First-principles data

* L12 InPt3, As_In defect, 25% As doping: DFT-r2SCAN electronic DOS in a window of about ±0.4 eV centered on the Fermi energy 0.551 states/eV per atom
* Sr2AuAg3Al4 (P-4m2), neutral He interstitial, 30-atom cell: DFT-r2SCAN electronic DOS in a window of about ±0.4 eV centered on the Fermi energy 0.428 states/eV per atom
* Au2Pd9Cr (#123): DFT-PBEsol (remark: not the ground state) electronic DOS in a window of about ±0.4 eV centered on the Fermi energy 1.229 states/eV per atom, spin polarization ratio near the Fermi energy 20.44 %, largest single-site spin moment (m_max) 2.642 Bohr magnetons
* HgFr2F6 (#225): DFT-r2SCAN (remark: doubtful: the average over energy may be far from the value at the Fermi level itself, and can even change the other way) electronic DOS in a window of about ±0.4 eV centered on the Fermi energy 0.616 states/eV per atom